DFT results

PBEsol predicts that MoNi3 [Pmmn] has a N(E) within ~0.2 eV of EF of 0.779 states/eV per atom.
PBEsol+SOC gives MnNi5Al4 [P4/mmm] a N(E) within ~0.2 eV of EF of 0.508 states/eV per atom, a highest spin moment of any atom of 3.411 μB and a max. abs. orbital moment on a single atom of 0.024 μB.
r²SCAN+SOC gives Co₄NiAl₃ [P4mm] a N(E) within ~0.2 eV of EF of 0.448 states/eV per atom, a highest spin moment of any atom of 1.969 μB and a max. abs. orbital moment on a single atom of 0.071 μB.
LDA predicts that anti-CdCl2-type Y₂C has a N(E) within ~0.2 eV of EF of 0.964 states/eV per atom and a Fermi velocity averaged over the Fermi surface of 2.185 10⁵ m/s.
HISS+SOC predicts that IrRhNi₂Al₄ [R-3m] has a N(E) within ~0.2 eV of EF of 0.422 states/eV per atom.
PBEsol predicts that PtPd₃Co₄ [I4/mmm] has a N(E) within ~0.2 eV of EF of 1.171 states/eV per atom, a spin polarisation of the electronic states near the Fermi level of -74.74 %, a highest spin moment of any atom of 1.852 μB and an orbital contribution to the magnetic moment of the most magnetic element of 0.106 μB.
PBEsol predicts that CoNi₃ [I4/mmm] has a N(E) within ~0.2 eV of EF of 1.281 states/eV per atom, a Fermi velocity averaged over the Fermi surface of 2.564 10⁵ m/s, a spin polarisation of the electronic states near the Fermi level of -74.57 %, a highest spin moment of any atom of 1.691 μB, a magnetocrystalline anisotropy energy E_MCA (positive favors an easy axis) of 0.034 meV/atom and a magnetocrystalline anisotropy energy per unit volume (positive values favor an easy axis) of 0.528 MJ/m³. In experiments on CoNi3 (Fm-3m), the ordered moment is 1.9 μB (for Co, neutron diffraction).
r2SCAN predicts that Hf₃Zr₂N₄ [C2/m] (-2.4% isotropic strain within the (001) plane) has a N(E) within ~0.2 eV of EF of 0.308 states/eV per atom, a strain energy of 23.45 meV/atom and a mean biaxial stress (tension positive) of -12.35 GPa.
r2SCAN predicts that CaAu₂Al [P6₃/mmc] (cell parameters taken from CaCu₂Al) has a N(E) within ~0.2 eV of EF of 0.378 states/eV per atom.
PBEsol gives Ti₂Cr₃ [I4/mmm] a N(E) within ~0.2 eV of EF of 1.469 states/eV per atom.
vdW-DF-cx predicts that Sc₃TiSn₂N₂ [P3m1] has a N(E) within ~0.2 eV of EF of 0.405 states/eV per atom.
PBEsol predicts that Co₄Pt₅Cu [P4/mmm] (+3% (001) biaxial strain, out-of-plane dimension fixed) has a N(E) within ~0.2 eV of EF of 1.131 states/eV per atom, a spin polarisation of the electronic states near the Fermi level of -65.53 %, a highest spin moment of any atom of 1.974 μB, an orbital contribution to the magnetic moment of the most magnetic element of 0.091 μB, a strain energy of 37.16 meV/atom and a mean biaxial stress (tension positive) of 14.10 GPa.